formula & method & Hirshfeld charge on Nb in the product [e] \\
\hline
gas-phase oxidative addition NbHCp2 + N2H4 → NbH(NH2)2Cp2 & ωB97X-D3(BJ) & 0.65 \\